First-principles data

formula & case & functional & remark & energetically favoured charge state with EF at the top of the GaN valence band [e] & charge state with the lowest formation energy for EF at the CBM of GaN [e] \\
\hline
oxygen vacancy (V_O) in the vicinity of the SiO2/GaN(1-100) interface & 3.5 Å into the amorphous SiO2 from interface 2, at a site bonded to 2 Si & HISS & one site in one model; shallow levels aren't counted & 2 & 0.00 \\